Calculated properties

O interstitial (O_i) near the interface, o-HfO2(100) on a-SiO2 (0.1 Å into the orthorhombic HfO2 from interface 1, bonded to 4 Hf at charge +1, bonded to 3 Hf at charge -2) was studied in DFT-r2SCAN (remark: one site in one model; a metastable level in HSE06; its depth differs with its charge; the same calculation in HSE06 missed its lab check), where its trap level Et(-1/-2) referenced to EV of orthorhombic HfO2 equals 1.21 eV.

A substitutional cadmium impurity at the silicon site (Cd_{Si}) in quartz (silicon(IV) oxide) in P3221 (charge +2, spin 2, about C2 symmetry, nucleus: O with 2 Si at 1.59 to 1.63 Å, 2.49 Å from the atom with the most spin, mean of 2 alike) was studied in DD-PBE0 on HSE06 geometries (remark: a lower, rearranged state exists; the ground state is unsure), where its isotropic ¹⁷O hyperfine constant A_iso equals -2.40 MHz, its ¹⁷O dipolar hyperfine coupling T (A∥ = a_iso + 2T) equals -2.15 MHz, its ¹⁷O quadrupole coupling constant equals -4.80 MHz and its site spin magnetisation (Voronoi-cell integration) equals 0.042 electrons.

Within DFT-r2SCAN, a Ga atom (bonded to 4 O; 1.79 Å from the defect) at an O vacancy (charge +2; the missing O was bonded to 2 Ga and 1 Zn; nearest metals Ga at 1.8 Å, Zn at 2.5 Å, Ga at 2.6 Å, Ga at 2.7 Å and Ga at 3.4 Å) in a-Ga-Zn-O (cation ratio Ga:Zn = 1:1) (remark: such values missed their lab check; a learned potential made the glass; includes a lasting rearrangement of the glass) is found to have a ⁷¹Ga QCC (C_Q) of 24.0 MHz and a quadrupole asymmetry parameter η of 0.43.

Within r2SCAN+rVV10, an O atom (bonded to C; O-C 1.18 Å; one of 4 alike) of intact adsorbed dicobalt hexacarbonyl tert-butylacetylene on clean (111) surface of rhodium (surface coverage 1.01 nm⁻²) (remark: partly dissociated, with a bond stretched by over 18%; at best metastable, as a reacted form is lower) is found to have a Δz above the uppermost heavy atom of the adsorbate-free surface of 2.8 angstrom.

Within HSE06 at r2SCAN's lattice, a gallium vacancy defect neighboring a substitutional sulfur impurity at the nitrogen site (v_{Ga}–S_{N}) in α-gallium mononitride (trigonal C_3v center, charge q = +1) (remark: the ground state's spin is unsure) is found to have an average S–Ga bond length over 3 bonds to the defect S of 2.293 angstrom.

Sc on Ti's site next to Sc on Ti's site in tetragonal SrTiO3 in I4/mcm (charge 0) was studied in DFT-r2SCAN, where its Q_O (Bader, single atom at r = 3.1 Å from the defect centre) equals -1.30 e, its Q_O (Bader, single atom at r = 3.6 Å from the defect centre) equals -0.75 e, its Q_O (Bader, single atom at r = 3.7 Å from the defect centre) equals -1.27 e, its mean QTAIM charge q(O) of 2 atoms 4.0 Å from the centre of the defect equals -1.31 e, its Q_Ti (Bader, single atom at r = 4.4 Å from the defect centre) equals 2.22 e and its mean QTAIM charge q(Sr) of 2 atoms 4.8 Å from the centre of the defect equals 1.62 e.

Within DD-r2SCAN, a substitutional magnesium impurity at the scandium site neighboring a substitutional magnesium impurity at the scandium site (Mg_{Sc}–Mg_{Sc}) in cubic scandium sesquioxide in Ia-3 (most favourable atomic arrangement for each defect charge) (remark: not checked against measurements) is found to have a relaxation volume in charge state 0 of -2.6 Å³, a minimum dE_f/dε over defect orientations for biaxial tensile strain in the (001) plane, charge state 0 of -24 meV/%, a max. slope of formation energy vs. (001) biaxial tensile strain across orientational variants of the defect, charge 0 of 140 meV/%, a dE_f/dε for uniaxial stress ∥ [110] (ε > 0 in tension, q = 0, min. over orientations) of -17 meV/% and a highest slope of formation energy vs. tensile strain among defect orientations, uniaxial stress along [110], charge 0 of 105 meV/%.

Within HSE06 on r2SCAN geometries, a Zn atom (bonded to 4 O; 2.49 Å from the defect) at interstitial H (charge +1; as a hydroxyl; nearest metals Zn at 2.4 Å, Zn at 2.4 Å, Zn at 2.5 Å, Zn at 2.5 Å and In at 3.0 Å) in a-In-Zn-O (cation ratio In:Zn = 1:3) (remark: such values missed their lab check; a learned potential made the glass; includes a lasting rearrangement of the glass) is found to have a QCC C_Q for Zn-67 of -18.4 MHz.

Within r2SCAN+rVV10, an isolated Mo adatom at the B-type step (triangular microfacet) on Co(0001) (remark: this method missed its lab check on barriers) is found to have a hop barrier on the terrace at the top of the step of 0.238 eV, a migration barrier along the step bottom, by hopping of 0.204 eV, a downhill hopping barrier across the step, from the upper edge of 0.547 eV, a saddle-point energy for hopping down the step relative to the terrace-diffusion saddle point of 0.444 eV, a step-descent barrier by exchange, from the upper step edge of 0.097 eV and an additional step-edge barrier for exchange descent, taken as descent saddle energy minus terrace saddle energy of -0.006 eV.

Within harmonic transition-state theory on rev-vdW-DF2, Si3H8* dissociation into SiH3SiHSiH3* and H* on Si-terminated NbSi2(10-12) with 5.2 preadsorbed I atoms per nm² (slab area 1.53 × 10⁻¹⁴ cm² per cell) (remark: this method missed its lab check on clean surfaces' barriers; the surface itself rearranges; the layer rearranges into a higher form than its reference, and a lower one may exist) is found to have a log10 of the site-normalized backward rate constant in s⁻¹ at unit coverages, 300 °C of 6.1.

the post-reaction complex of the ligand exchange NbHF4 + SiH4 → NbH2F3 + SiH3F in the gas phase (S = 0) was studied in PBE0-D3(BJ)//ωB97X-D3(BJ) (remark: not checked against measurements), where its H − H(separated reactants) at 298 K equals 22.9 kJ mol⁻¹.

Within PBEsol ΔSCF on r2SCAN+rVV10 geometries, a surface O atom (bonded to 2 Ta; 1.9 Å below the adsorbate-free surface's top heavy atom) beside the adsorbed product of the step O-H* + O-Ta(NMe2)4* → (O)2Ta(NMe2)3* + HNMe2 (earlier: Ta(NMe2)5 binds at O-H and loses NMe2 as HNMe2) on amorphous Ta2O5 with 4.7 OH groups/nm² (surface coverage 0.79 nm⁻²) (remark: its lab check passed, but had no case like this; one small patch, and a learned potential made the glass; the surface is metastable, as it has a lower form; the product may have lower forms) is found to have an O 1s core-level binding energy (CLBE, from the surface's pre-adsorption vacuum level, aligned to one measured peak) of 535.09 eV and an O 1s core-level shift with respect to the substrate line of -0.25 eV.